- HfTeS (C2/m), (100) surface: r²SCAN+rVV10 E<sub>vac</sub> − E<sub>F</sub> 4.93 eV
- BiNbO<sub>4</sub> (C2/c, monoclinic): r2SCAN ε<sub>∞</sub> (r2SCAN) 6.21
- Ti<sub>2</sub>Nb<sub>2</sub>C<sub>3</sub>Cl<sub>2</sub> (P-3m1, trigonal): r2SCAN electrical resistivity due to phonon scattering at 300 K in the direction of highest conductivity, calculated with r²SCAN 57.42 uOhm cm, ρ<sub>max</sub>/ρ<sub>min</sub> over crystal directions in r2SCAN 46.00, electrical resistivity due to phonon scattering at 77 K, calculated with Ziman's formula and the r2SCAN functional 10.98 uOhm cm, r2SCAN relative temperature coefficient of the electron-phonon resistivity, d(ln ρ)/dT, at 300 K 0.399 % per K, Drude relaxation time at 300 K (r2SCAN) 4.4 fs, ħω_p (r²SCAN) 3.61 eV
- Sc<sub>3</sub>Se<sub>4</sub>(100) (Pm-3m, cubic): r2SCAN surface energy per unit area 0.50 J/m²
- HgGa2GeAs4 (I-4), (001) surface: r2SCAN surface energy per unit area 0.67 J/m²
- Zn<sub>3</sub>TeS<sub>2</sub> (Cc, monoclinic): HSE06 calculated minimum direct energy gap 2.58 eV
- Hf<sub>4</sub>C<sub>3</sub>Br<sub>2</sub> (P-3m1, trigonal): r2SCAN density 10.07 g/cm3, energy above the lowest-energy combination of other phases 12 meV atom⁻¹, cohesive energy (E<sub>coh</sub>) 6.89 eV/atom, density of states at the Fermi level 0.15 per eV per atom
- rhombohedral double perovskite Ba<sub>2</sub>BiSbO<sub>6</sub>: G0W0 from r²SCAN calculated minimum direct G0W0 band gap without excitonic effects 4.39 eV
- Ge<sub>5</sub>Te<sub>4</sub>I (R-3m, rhombohedral): r²SCAN+rVV10 unscreened plasma frequency along a 3.38 eV, b-axis plasma frequency 3.38 eV, c-axis plasma frequency 4.53 eV, maximum plasma frequency over all directions 4.53 eV
- La<sub>4</sub>Nb<sub>4</sub>W<sub>5</sub>O<sub>27</sub> (P-3c1, trigonal), wavelength: 633, thickness: 10: r²SCAN, from the optical spectrum ħω_p (Drude) 3.91 eV
- W<sub>2</sub>Mo<sub>2</sub>P<sub>3</sub>Te<sub>2</sub> (R3m, rhombohedral): r²SCAN+D4 shear elastic modulus 55 GPa, E 135 GPa
- MgSnN<sub>2</sub> (P-4m2, tetragonal), temperature: 300: Boltzmann equation in PBEsol mean κ<sub>L</sub> at 300 K (BTE, PBEsol) 74.01 W/m·K, lowest directional κ<sub>L</sub> at 300 K from the PBEsol phonon Boltzmann transport equation 49.89 W/m·K, lattice thermal conductivity anisotropy κ<sub>max</sub>/κ<sub>min</sub> at 300 K (PBEsol, BTE) 1.73, PBEsol-BTE average phonon linewidth normalized by frequency at 300 K 0.33 %, fraction of lattice thermal conductivity due to wave-like tunneling at 300 K from the Boltzmann transport equation with PBEsol 0.09 %
- Cd<sub>4</sub>In<sub>6</sub>Sb<sub>12</sub>Te (I-43m, cubic): r2SCAN density 5.11 g/cm3, energy above the lowest-energy combination of other phases 85 meV atom⁻¹, cohesive energy (E<sub>coh</sub>) 2.36 eV/atom
- ZnBe<sub>4</sub>S<sub>5</sub> (I-4, tetragonal), temperature: 300: r2SCAN r2SCAN BTE lattice thermal conductivity along c at 300 K 29.50 W/m·K
- Sr<sub>2</sub>LaY<sub>2</sub>Se<sub>4</sub>I<sub>2</sub> (R-3m, rhombohedral): r²SCAN+rVV10 mean atomic volume 30.2 Å³ per atom
- IrV<sub>3</sub>O<sub>9</sub> (C2/c, monoclinic): BSE on r²SCAN O K-edge linear dichroism 1.75 Mb, energy of the first O K-edge peak below the conduction band minimum (BSE) -0.4 eV
- Co<sub>2</sub>Ga<sub>2</sub>TiO<sub>8</sub> (C2/m, monoclinic): r²SCAN+U total magnetic moment per atom 0.00 Bohr magnetons per atom
- Sn2WSe2 (P63/mmc): r²SCAN, from the optical spectrum ħω_p (Drude) 5.01 eV
- rock-salt InSe (Fm-3m, cubic): r2SCAN shear elastic modulus 13 GPa, E 36 GPa
- SrLa<sub>2</sub>Se<sub>2</sub>S<sub>2</sub> (Pnma, orthorhombic): HSE06 calculated bandgap 2.33 eV
- MnFe2TiO6 (R3), start: r²SCAN: spin-polarised G0W0 from r²SCAN (with r²SCAN+U's spin-orbit coupling added) G0W0 quasiparticle band gap including spin-orbit coupling (r2SCAN starting point) 1.50 eV, splitting between majority- and minority-spin CBMs in r²SCAN-based G0W0 with spin-orbit interaction 1.16 eV, energy of the lowest unoccupied d level above the conduction band minimum (G0W0 on r2SCAN, with SOC) 0.00 eV
- MgZrRhGa (F-43m, cubic): r2SCAN total magnetic moment per atom 0.00 Bohr magnetons per atom
- TiNbC<sub>2</sub> (R-3m, rhombohedral), spin-orbit: if heavy: phonons alone in r²SCAN, at 300 K phonon contribution to the electrical resistivity at 300 K 18.84 uOhm cm, r2SCAN electron mean free path at 300 K, including any spin-orbit correction 5.6 nm
- ScHfN2 (R-3m): r2SCAN mean atomic volume 11.5 Å³ per atom
- KTa<sub>2</sub>Co<sub>2</sub>BiSb<sub>2</sub> (P3m1, trigonal), temperature: 300: Boltzmann equation in PET-MAD, on a structure that the potential relaxed and DFT didn't coherence (tunnelling) conductivity normalised to total κ<sub>L</sub> at 300 K (BTE, MLIP force constants) 2.00 %, four-phonon scattering rate normalized to the total rate for heat-carrying phonons at 300 K (BTE with MLP force constants) 9.0 %, Λ<sub>50</sub> at 300 K (phonon BTE, MLIP) 22.5 nm, phonon thermal conductivity along a at 300 K from the BTE with MLIP force constants 5.48 W/m·K, MLIP-BTE κ<sub>l</sub> ∥ b at 300 K 5.48 W/m·K, κ<sub>L</sub> along c at 300 K (MLIP-BTE) 1.18 W/m·K
- LiBeTaO<sub>4</sub>(121) (Pnma, orthorhombic): r2SCAN surface energy per unit area 1.02 J/m²
- Mg2Ge3O8 (P63mc): r2SCAN calculated bandgap 3.60 eV
- Cu3HgZn2GaSiTe8 (P222): strained cells' stresses (r²SCAN) longitudinal modulus M passed to AMSET 86 GPa
- Tl<sub>2</sub>PdAs<sub>4</sub>Se<sub>6</sub>S<sub>2</sub> (P-1, triclinic), temperature: 300: r²SCAN+rVV10 r2SCAN BTE lattice thermal conductivity along c at 300 K 0.28 W/m·K
- Ba<sub>3</sub>PdO<sub>4</sub> (Pmmm, orthorhombic), start: r²SCAN: GW (G0W0 from r²SCAN) calculated bandgap 1.81 eV
- GaWN<sub>3</sub> (Cc, monoclinic): r2SCAN formation energy from the elements -0.31 eV/atom
- Cs<sub>2</sub>HgZn<sub>2</sub>SiTe<sub>6</sub>(001) (C2/c, monoclinic): r²SCAN+rVV10 ionization energy 4.09 eV